First-principles data

## ordered MgTe0.5Se0.5 in P-4m2, No. 115
TPSSh results
remark: doubtful: it includes the strain energy of another functional's geometry
E_mix (ref. MgTe and MgSe, both F-43m): 20.58 meV per atom